| compound | symmetry | functional | remark | top optical phonon [cm-1] |
|---|---|---|---|---|
| Hf2MnPd | Fm-3m | DFT (LDA) | without LO-TO splitting | 192 |